Computed values

Within PBEsol, Si2N2O in Cmc21 is found to have an average electron effective mass of 0.46 m0.
F₈PdPt in C2 (uniaxial [100] strain of -1%) was studied in PBEsol (remark: doubtful: the k-points may have missed a band edge, or a crossing of bands), where its average electron effective mass equals 3.70 m0.
Na2TaNbO6 in R3 (-0.75% biaxial strain in the (0001) plane) was studied in AM05 (remark: doubtful: the k-points may have missed a band edge, or a crossing of bands), where its average electron effective mass equals 2.65 m0.
Al₃B₅N₈ in Cm (uniaxial [100] strain of -1%) was studied in GLLB-SC, where its average electron effective mass equals 0.43 m0.
BBaF₁₀P in P6̄2m was studied in PBEsol, where its average electron effective mass equals 0.71 m0.
Within PBE, Mg2HfZrO6 in P4/mmm is found to have an average electron effective mass of 0.24 m0.
Within PBE, a sheet of In3GaSe3S (+1.2% biaxial strain in its plane) is found to have an average electron effective mass of 0.18 m0.
Cd₄SeTe₃ in R3m was studied in TPSS, where its average electron effective mass equals 0.08 m0.
Mo₃Se₈W in Imm2 was studied in LDA (remark: doubtful), where its average electron effective mass equals 0.52 m0.
HfZrSe4 in P21/m (-3% uniaxial strain along [100]) was studied in PBE, where its average electron effective mass equals 0.38 m0.
A nanosheet of GeSb₂SeTe₃ (-1% uniaxial strain along the shortest lattice vector) was studied in PBEsol (remark: doubtful: the gap is so narrow that the bands may be inverted), where its average electron effective mass equals 0.10 m0.
Within PBEsol, GaAl6N7 in R3m (-1.5% biaxial strain in the (0001) plane) is found to have an average electron effective mass of 0.38 m0.
Within PBE, elpasolite BiBr₆Cs₂Na is found to have an average electron effective mass of 0.44 m0.
Within r2SCAN, AlGa₂In₃P₆ in P31m is found to have an average electron effective mass of 0.16 m0.
A nanosheet of BrClIn₂ (biaxial in-plane strain ε = +2%) was studied in GLLB-SC, where its average electron effective mass equals 0.37 m0.
Ba₂LaNbO₆ in C2/m was studied in PBE, where its average electron effective mass equals 0.84 m0.